First-principles data

Q: What does r2SCAN+rVV10 give for trisilylamine adsorbed on β-Si3N4(0001) with 6.0 NH2 and 6.0 NH per nm² (associative (non-dissociative) adsorption at 0.67 nm⁻²)?
A: The minimum non-bonding separation of adsorbate Si from surface N is 3.00 Å, the largest Si-N bond length change upon adsorption is 0.022 Å and the largest Si-H bond length change upon adsorption is -0.012 Å.